First-principles data

formula & symmetry & system & theory & remark & result \\
\hline
Nb$_3$O$_8$W & Cmmm & +2% isotropic strain within the (010) plane & PET-OMat-S (machine-learned potential) & - & atomic volume 13 Å3/atom \\
Ag$_4$Au$_3$In$_5$ & Cm & -2.25% isotropic strain within the (010) plane & DFT-PBEsol & - & N(E) within ~0.4 eV of E$_F$ 0.281 states/eV per atom; mean in-plane stress σ$_∥$ (positive = tensile) -3.561 GPa \\
cubic Laves phase Os$_2$Th & - & - & DFT (LDA) & - & N(E) within ~0.2 eV of E$_F$ 0.862 states/eV per atom \\
AlGa$_2$N$_6$Sc$_3$ & Cm & - & HSEsol & - & calculated minimum direct band gap 3.290 eV \\
AlAs$_2$Ga & P$\bar{4}$m2 & +1.6% biaxial strain parallel to (001), zero out-of-plane strain & DFT-PBEsol & - & wavenumber of the lowest-lying optical phonon at the Brillouin zone centre (negative if imaginary) 58.56 1/cm \\
Sb$_2$SeTe & P3m1 & -1% isotropic strain within the (0001) plane & HSEsol & doubtful: the step to a band edge, which was taken from another method's bands, may not hold here & calculated minimum direct band gap 0.248 eV \\
Pb2Hf2N3F3 & Pmmm & - & DFT-PBE & - & atomic volume 15 Å3/atom \\
BaCo2HfO6 & R-3c & - & PBE+U & - & formation enthalpy -2.4 eV per atom \\